First-principles data

aqueous conversion of [Mg(NH2OH)(OH)(H2O)4]⁺ (octahedral, singlet, ligand bound by 1 amine N, protonated at O on N) to [Mg(NH2OH)(OH)(H2O)3]⁺ (trigonal bipyramidal, singlet, ligand bound by 1 O on N, protonated at amine N), balanced by liquid water; ligand, in any protonation state: hydroxylamine / PBE0-D3(BJ)/SMD//B3LYP-D4 with no outer waters (remark: not checked against measurements) / standard free energy change ΔG° at 25 °C: 17.5 kJ/mol
the aqueous conversion of [LaF(H2O)8]²⁺ (capped square antiprismatic, singlet) to [LaF(H2O)6]²⁺ (capped trigonal prismatic, singlet), balanced by liquid water / ωB97M-V/SMD//B3LYP-D4 with no outer waters (remark: not checked against measurements) / standard free energy change ΔG° at 25 °C: -5.2 kJ/mol
aqueous conversion of [Sr(C3H2O4)(H2O)6] (square antiprismatic, singlet, ligand bound by 2 carboxyl O) to [Sr(C3H2O4)(H2O)6] (capped trigonal prismatic, singlet, ligand bound by 1 carboxyl O), ligand, in any protonation state: malonate / r²SCAN-D4/SMD//B3LYP-D4 with no outer waters (remark: not checked against measurements) / standard free energy change ΔG° at 25 °C: 4.2 kJ/mol
aqueous conversion of [HfF3(OH)2(H2O)]⁻ (octahedral, singlet) to [HfF3(OH)2(H2O)2]⁻ (pentagonal bipyramidal, singlet), any H2O consumed or released counted as liquid water / ωB97M-V/SMD//B3LYP-D4 with no outer waters (remark: not checked against measurements) / standard free energy change ΔG° at 25 °C: 30.4 kJ/mol